DFT results

At the r2SCAN on HSE06 geometries level, a Ga–vacancy defect pair (Ga_Ge–V_O) in rutile germanium oxide (charge 0, spin 1/2, about Cs symmetry, nucleus: Ge with 6 O at 1.88 to 1.90 Å, 3.41 Å from the atom with the most spin) (remark: this charge is never the stable one) shows a ⁷³Ge quadrupolar coupling constant of 12.4 MHz and a Voronoi spin population of the atom of 0.018 electrons.